DFT results

compound; symmetry; system; functional; remark; result
ordered Hf0.25Zr0.75; P6_3/mmc; Na atom occupying a Zr lattice site, 5.56% Na-doped; PBEsol; -; DOS within ~0.4 eV of E_F 1.020 states/eV per atom
ordered MnSb0.25As0.75; P-6m2; -; r²SCAN; -; "DOS within ~0.4 eV of E_F 0.450 states/eV per atom; spin polarization near the Fermi level 4.29 %; max. atomic spin moment m_s 3.580 μB"
MgRuSn4; I4/mcm; neutral vacancy on the Ru sublattice, 24-atom supercell; r²SCAN; doubtful; DOS within ~0.4 eV of E_F 0.319 states/eV per atom
NbSiC2; P6_3mc; neutral O in an interstitial position, 32-atom supercell; BLYP; -; DOS within ~0.4 eV of E_F 0.367 states/eV per atom
ordered Hf0.2Ti0.8N; R-3m; neutral Ti-on-Hf antisite, 40-atom supercell; PBE; -; DOS within ~0.4 eV of E_F 0.415 states/eV per atom
TaAg3; I4/mmm; -; PBEsol; -; DOS within ~0.4 eV of E_F 0.478 states/eV per atom
W3MoSi8; P2/m; Mn substituting for W (site 1 of 2), 1 in 6; PBE; -; "DOS within ~0.4 eV of E_F 0.170 states/eV per atom; spin polarization near the Fermi level 25.63 %; M_tot per cell 0.875 μB; max. atomic spin moment m_s 1.042 μB"
Ge3C2S2; P3; As atom occupying a S lattice site (3-fold site), 1 in every 8 substituted; PBEsol; -; DOS within ~0.4 eV of E_F 0.074 states/eV per atom
silver (Ag); -; neutral monovacancy, 27-atom supercell; PBE; doubtful: the k-mesh, or the interpolation on it, may be too coarse; DOS within ~0.4 eV of E_F 0.334 states/eV per atom
IrCo2NiSi4; Pm; Fe atom occupying a Co lattice site (site 1 of 2), 1 in every 8 substituted; PBEsol; -; DOS within ~0.4 eV of E_F 0.416 states/eV per atom
Hf3Ti2MoN6; P-62m; -; PBE; -; DOS within ~0.4 eV of E_F 0.346 states/eV per atom
WMo2CrN4; P-3m1; neutral N vacancy (next to 3 Cr and 3 Mo), 32-atom cell; PBE; -; DOS within ~0.4 eV of E_F 0.491 states/eV per atom
NbWSe4; P-6m2; -; rev-vdW-DF2; -; DOS within ~0.4 eV of E_F 0.395 states/eV per atom
hafnium trialuminide (HfAl3); C2/m; neutral Al-on-Hf antisite, 32-atom supercell; PBEsol; -; DOS within ~0.4 eV of E_F 0.314 states/eV per atom
InAlTe3; R-3; Pb substituting for Al, 1 in 6; PBEsol; -; DOS within ~0.4 eV of E_F 0.200 states/eV per atom
WAl4; P1; neutral vacancy on the Al sublattice (site 1 of 7), 30-atom supercell; SCAN; doubtful; DOS within ~0.4 eV of E_F 0.403 states/eV per atom
NbTi3Si4; Pmmm; +1% biaxial strain in the (001) plane, indexed on the ordered cell; PBE; -; DOS within ~0.4 eV of E_F 0.604 states/eV per atom
ordered Ta0.5Nb0.5C; P1; Ti atom occupying a Nb lattice site (site 2 of 3), 1 in every 6 substituted; revPBE; -; DOS within ~0.4 eV of E_F 0.330 states/eV per atom
bcc indium; -; -; r²SCAN; -; "DOS within ~0.4 eV of E_F 0.448 states/eV per atom; C11 25.95 GPa; C12 46.87 GPa; C44 -0.21 GPa"
L21 TiFe2Sn; -; Nb atom occupying a Ti lattice site, 25% Nb-doped; MS2; -; "DOS within ~0.4 eV of E_F 0.340 states/eV per atom; spin polarization near the Fermi level 83.11 %; M_tot per cell 0.960 μB; max. atomic spin moment m_s 0.185 μB"
ordered Zr0.75Ti0.25N; R-3m; Hf atom occupying a Zr lattice site (site 2 of 2), 1 in every 12 substituted; PBE; -; DOS within ~0.4 eV of E_F 0.357 states/eV per atom
Ti6C5N; C2/m; S atom occupying a C lattice site (site 1 of 3), 1 in every 15 substituted; LDA; -; DOS within ~0.4 eV of E_F 0.242 states/eV per atom
La2Al2I; P63/mmc; S substituting for I, 25% S; revPBE+D3(BJ); -; DOS within ~0.4 eV of E_F 0.495 states/eV per atom
ordered GaAs0.5Sb0.5; P3m1; neutral Cu in an interstitial position, 36-atom supercell; AM05; -; DOS within ~0.4 eV of E_F 0.169 states/eV per atom
TaWMo; I4mm; -; r2SCAN+SOC; -; DOS within ~0.4 eV of E_F 0.414 states/eV per atom
SnPb2Si; P3m1; -; WC; -; "DOS within ~0.4 eV of E_F 0.249 states/eV per atom; excess enthalpy over a mechanical mixture of P3m1 SnSi3 and P3m1 SnPb3 138.2 meV per atom"
PdNi; R-3m; Cd atom occupying a Pd lattice site, 25% Cd-doped; LDA; -; "DOS within ~0.4 eV of E_F 1.433 states/eV per atom; spin polarization near the Fermi level -49.15 %; M_tot per cell 3.087 μB; max. atomic spin moment m_s 0.756 μB"
Ru2CoAl3; Cmmm; neutral Ru vacancy, 24-atom cell; PBEsol; doubtful; DOS within ~0.4 eV of E_F 0.613 states/eV per atom
Zr2Rh4AlPb; R-3m; Sc atom occupying a Zr lattice site, 1 in every 8 substituted; PBEsol; -; DOS within ~0.4 eV of E_F 0.605 states/eV per atom
rammelsbergite (nickel diarsenide); -; Co atom occupying a Ni lattice site, 1 in every 8 substituted; PBEsol; -; DOS within ~0.4 eV of E_F 0.356 states/eV per atom
NbTiS4; P-6m2; -; GFN1-xTB (tight binding); doubtful: it relaxed to a cell whose proportions differ from the given one's by over 8%; DOS within ~0.4 eV of E_F 0.886 states/eV per atom
MnCoNi6; P4/mmm; -; r²SCAN; -; "DOS within ~0.4 eV of E_F 0.838 states/eV per atom; spin polarization near the Fermi level -64.20 %; max. atomic spin moment m_s 3.628 μB"